Simulation summary

molybdenum rhenium sulfide MoReS4, two-dimensional (2D) nanosheet, at an in-plane biaxial strain of +1.6% by DFT-PBE -> density of states within about 0.4 eV of the Fermi level 0.456 states/eV per atom
Ga3AsSb2 in Cm, no. 8, In substitutional on Ga (next to 2 As and 2 Sb), 1 of 15 replaced by DFT-PBEsol -> lattice constant a 7.338 Å, lattice constant b 12.71 Å, lattice constant c 4.235 Å, mean distance from the doped site to its 4 nearest neighbours 2.718 Å, change in volume per atom 1.405 %
AgGaSeS in I212121, no. 24 by DFT-PBEsol -> mean distance from Se to its 4 nearest neighbours 2.518 Å
CrZn3As2Cl2 in Cmm2, no. 35 by DFT-PBEsol -> density of states within about 0.4 eV of the Fermi level 0.232 states/eV per atom, spin polarisation near the Fermi level 82.71 %, largest spin moment on one atom 3.307 μB
thallium fluoride TlF, two-dimensional (2D) nanosheet by revPBE -> ionization potential 5.64 eV
baddeleyite (ZrO2), neutral vacancy on the O sublattice (4-fold site), 24-atom supercell, Zr-rich conditions by DFT (LDA) (remark: doubtful: it includes the strain energy of another functional's geometry) -> formation energy 0.98 eV
BaCO3 in Pnma, no. 62, (001) face, 17.8 Å thick film by DFT (LDA) -> surface energy 0.65 J/m²
K3Mo2O7I in P63/mmc, V substituting for Mo, 1 in 4 by DFT-PBEsol -> net spin moment of the cell 1 μB, largest spin moment on one atom 0.245 μB